Computed values

crystal	space group	system	functional	remark	result
TiNbSi4	C2/m	-	PET-OMAD-S (machine-learned potential)	-	shear modulus (Hill average) 90.51 GPa; Young's modulus (Hill average) 224.5 GPa; Poisson's ratio (Hill average) 0.240; longitudinal speed of sound in a polycrystal 7.346 km/s; transverse speed of sound in a polycrystal 4.295 km/s; elastic Debye temperature 584.5 K
gallium antimonide (GaSb)	I-4m2	(100) face, 13.6 Å thick	HSEsol	doubtful: it includes the strain energy of another functional's geometry	surface energy 0.50 J/m²